{"compound": "a-SiO2 slab with 4.1 surface OH per nm²", "system": "tricarbonyl(1,3-cyclohexadiene)ruthenium adsorbed on a full inhibitor layer of acetic acid (bound by AcOH + OH* → C2H3O2* + H2O; 3.4 per nm²), 1.45 nm² surface unit cell, gas-phase pressure of 10 Pa", "method": "transition-state theory on HSE06-D3(BJ)//r2SCAN+rVV10", "remark": "not checked against measurements; one patch of a glass that a learned potential made; the slab has a lower form; with estimated vibrations", "log₁₀ of the equilibrium fractional surface coverage of the undissociated molecule at 250 °C, reactions excluded": -7.8}